Computed values

When orthorhombic TaVRh in Amm2, no. 38 is calculated with DFT (r2SCAN), the permittivity at 633 nm (ε1) is 1.9 and the permittivity at 633 nm (ε2) is 33.